Calculated properties

formula & space group & case & theory & remark & result & lab value \\
\hline
Al$_6$Cu$_2$NiPt & P3m1 & - & PBEsol & doubtful & density of states within about 0.4 eV of the Fermi level 0.200 states/eV per atom & - \\
CrWB & Pnma & (001)-oriented surface, 10.6 Å thick film & r2SCAN & - & calculated band gap 0.00 eV & - \\
Sn$_3$HgSbAs & P2$_1$/m & (100)-oriented surface, 8.7 Å thick film & r2SCAN & - & mean distance to the nearest neighbour 2.861 Å; distance between the film's outermost nuclei 6.632 Å; shortest distance between two atoms 2.836 Å & - \\
Rb2TiBrI5 & I4mm & neutral I-on-Br antisite, 36-atom cell, from the pure elements & LAK & doubtful: it includes the strain energy of another functional's geometry & formation energy 0.62 eV & - \\
Ca$_3$Cs$_3$SeI$_8$ & P1 & middle one of the dopant pairs & HSE06 & - & calculated widest gap near the Fermi level 2.942 eV; calculated gap between filled and empty levels 2.942 eV & - \\
Ca$_3$AsP$_2$ & P$\bar{6}$2m & neutral calcium antisite on the arsenic site, 36 atoms per supercell & optPBE-vdW & doubtful & net spin moment of the cell 0.001 μB; largest spin moment on one atom 0.000 μB & - \\
Cs4BeP2 & R-3m & (10-10) surface, 8.6 Å film & HLE16 & - & ionization potential 1.58 eV & - \\
GdIr2 & Fd-3m & Lu substituting for Gd, 1 in 8 & HSE06 & - & density of states within about 0.4 eV of the Fermi level 0.552 states/eV per atom; spin polarisation near the Fermi level 11.55 %; net spin moment of the cell 49.48 μB; largest spin moment on one atom 7.160 μB & - \\
Sc3Ru2Pt & P4/mmm & (101) surface, 12.2 Å film & r²SCAN+SOC & - & density of states within about 0.2 eV of the Fermi level 0.460 states/eV per atom & - \\
Al$_2$CuMo$_5$ & P$\bar{4}$m2 & neutral aluminum monovacancy, 32 atoms per supercell & PBEsol & - & density of states within about 0.4 eV of the Fermi level 0.674 states/eV per atom & - \\
TaCr$_3$Ag$_2$S$_8$ & P2/m & - & HSE06 & not the ground state & calculated widest gap near the Fermi level 1.083 eV; calculated gap between filled and empty levels 1.083 eV; largest spin moment on one atom 3.045 μB & - \\
Al$_2$ZnW & I$\bar{4}$m2 & molybdenum substituting for tungsten, substituted fraction x = 1/9 & r2SCAN & - & density of states within about 0.4 eV of the Fermi level 0.153 states/eV per atom & - \\
PbPdLa & P$\bar{6}$2m & (10$\bar{1}$0)-oriented surface, 13.4 Å thick film & HSE06 & - & work function 2.88 eV & - \\
ferroelectric orthorhombic HfO$_2$ & - & scandium substituting for hafnium, substituted fraction x = 1/8 & HSE06 & - & calculated widest gap near the Fermi level 4.710 eV; calculated gap between filled and empty levels 0.949 eV; net spin moment of the cell 1 μB; largest spin moment on one atom 0.590 μB & undoped HfO2 (phase not stated): band gap = 5.65 eV (300 K) \\
Hg3SSe2 & Cc & (010) surface, 6.4 Å film & HSEsol & doubtful: it includes the strain energy of another functional's geometry & surface energy 0.26 J/m² & - \\
NiV2O6 & Amm2 & - & mBEEF & doubtful & hole mass (harmonic mean over directions) 2.742 m_e & - \\
ZrHfSe$_2$Te$_2$ & Cm & - & vdW-DF-cx & - & density of states within about 0.4 eV of the Fermi level 0.250 states/eV per atom & - \\
ZnCd$_2$Mg$_2$S$_5$ & Imm2 & - & r2SCAN & - & formation energy -1.19 eV per atom & - \\
Cd3ZnSTe3 & R3m & (11-20) surface, 8.8 Å film & LDA & - & calculated smallest direct gap 1.495 eV & - \\
Cu2InSn & Pmmn & (001) surface, 7.1 Å film & SOGGA & - & work function 3.87 eV & - \\
SnAl$_2$Te & I$\bar{4}$2d & - & PBEsol & - & elastic constant C33 67.84 GPa; elastic constant C44 29.27 GPa; highest zone-centre vibration of the computed cell 333.7 cm⁻¹; Poisson's ratio (Hill average) 0.282; longitudinal speed of sound in a polycrystal 4.289 km/s; transverse speed of sound in a polycrystal 2.361 km/s & - \\
ScSbO$_4$ & I4$_1$md & neutral scandium antisite on the antimony site, 24 atoms per supercell & HSE06 & - & calculated widest gap near the Fermi level 2.184 eV; calculated gap between filled and empty levels 1.262 eV; net spin moment of the cell 2 μB; largest spin moment on one atom 0.675 μB & - \\
Au$_4$Pd$_2$Sr & I4/mmm & (100)-oriented surface, 3.5 Å thick film & PBEsol & - & surface energy 1.40 J/m² & - \\
PdCo$_6$ & I4/mmm & (100)-oriented surface, 6.3 Å thick film & r2SCAN & - & surface energy 2.42 J/m² & - \\
Sn$_3$Ge$_3$Si$_2$ & R3m & neutral silicon monovacancy (site 2 of 2), 32 atoms per supercell & PBEsol & doubtful: a label or description may not fit the structure that was computed & density of states within about 0.4 eV of the Fermi level 0.255 states/eV per atom & - \\
AlNi$_7$ & I4/mmm & - & PBEsol & - & elastic constant C13 178.3 GPa; elastic constant C33 298.8 GPa; elastic constant C44 143.6 GPa; largest spin moment on one atom 0.494 μB; Poisson's ratio (Hill average) 0.299; longitudinal speed of sound in a polycrystal 6.404 km/s & - \\
Zn$_2$Hg$_2$STe$_3$ & Cm & neutral zinc monovacancy (next to 4 Te), 32 atoms per supercell & HSE06 & - & calculated widest gap near the Fermi level 0.557 eV; calculated gap between filled and empty levels 0.000 eV & - \\
La5Ag4 & C2/m & (010) surface, 4.0 Å film & HSE06 & - & density of states within about 0.2 eV of the Fermi level 1.031 states/eV per atom & - \\
TiRb$_2$F$_5$ & Immm & - & SevenNet-l3i5 (machine-learned potential) & - & lowest optical phonon at the zone centre (negative if imaginary) 64.98 cm⁻¹ & - \\
KOsOCl4 & - & Ca substituting for K in a sheet, 1 in 4 & PBEsol & - & density of states within about 0.4 eV of the Fermi level 0.552 states/eV per atom; spin polarisation near the Fermi level -14.96 %; largest spin moment on one atom 0.174 μB & - \\
FeSeS & P2$_1$3 & (001)-oriented surface, 11.0 Å thick film & HSE12 & - & calculated smallest direct gap 3.225 eV & - \\
TaVSi & Pnma & (001) surface, 15.7 Å film & SCAN+rVV10 & - & work function 4.46 eV & - \\